{"compound": "(321)-oriented cubic Sc4Ir7As6 surface", "space_group": "Im-3m, #229", "method": "DFT (r2SCAN)", "γ_surf [J m-2]": 1.29}
{"compound": "(11-23)-oriented rhombohedral Hf3Zr9O4 surface", "space_group": "R32, #155", "method": "DFT (r2SCAN)", "γ_surf [J m-2]": 1.93}
{"compound": "LaTa2O6", "space_group": "C2/m", "system": "(20-1) surface", "method": "DFT (r2SCAN)", "γ_surf [J m-2]": 0.87}
{"compound": "(331)-oriented cubic In2SiF6 surface", "space_group": "Fm-3m, #225", "method": "r2SCAN+rVV10", "γ_surf [J m-2]": 0.19}
{"compound": "(110)-oriented monoclinic SbAsO3 surface", "space_group": "P21/c, #14", "method": "r2SCAN+rVV10", "remark": "perhaps lowered by a distortion", "γ_surf [J m-2]": 0.30}
{"compound": "PmCdF5", "space_group": "P-1", "system": "(010) surface", "method": "r2SCAN+rVV10", "γ_surf [J m-2]": 0.87}
{"compound": "(331)-oriented half-Heusler MgCuSb surface", "space_group": "F-43m, #216", "method": "DFT (r2SCAN)", "γ_surf [J m-2]": 0.94}
{"compound": "(010)-oriented orthorhombic La2NiSi2 surface", "space_group": "Cmcm, #63", "system": "spin-restricted", "method": "DFT (r2SCAN)", "γ_surf [J m-2]": 0.53}
{"compound": "(10-10)-oriented κ-Hf9Mo4P surface", "method": "DFT (r2SCAN)", "γ_surf [J m-2]": 2.05}
{"compound": "Sc3ZrP4", "space_group": "Cmmm", "system": "(010) surface", "method": "DFT (r2SCAN)", "γ_surf [J m-2]": 0.86}
{"compound": "(110)-oriented monoclinic Ni9Rh2O12 surface", "space_group": "C2/m, #12", "method": "r2SCAN+U", "γ_surf [J m-2]": 1.87}
{"compound": "(01-13)-oriented trigonal Ca3Zr4O4 surface", "space_group": "P-3m1, #164", "method": "DFT (r2SCAN)", "γ_surf [J m-2]": 1.25}
{"compound": "(130)-oriented monoclinic Rb3GdSc2O6 surface", "space_group": "C2/m, #12", "method": "DFT (r2SCAN)", "γ_surf [J m-2]": 0.64}
{"compound": "(0001)-oriented trigonal Al3GeTe2 surface", "space_group": "P3m1, #156", "method": "DFT (r2SCAN)", "γ_surf [J m-2]": 0.04}
{"compound": "(0001)-oriented trigonal Ge4TeSe3 surface", "space_group": "P3m1, #156", "method": "DFT (r2SCAN)", "γ_surf [J m-2]": 0.04}
{"compound": "RbK2SeF", "space_group": "Pna21", "system": "(010) surface", "method": "DFT (r2SCAN)", "remark": "perhaps lowered by a distortion", "γ_surf [J m-2]": 0.25}